Computed values

| crystal | symmetry | theory | result |
|---|---|---|---|
| Fe2NaO3 | #8 | r2SCAN+U | density 4.82 g/cm³; energy above competing phases 52 meV/atom; states at Fermi level 0.38 per eV per atom |
| Ba6Co6O17 | Cm | r2SCAN+U | density 5.98 g/cm³; energy above competing phases 44 meV/atom |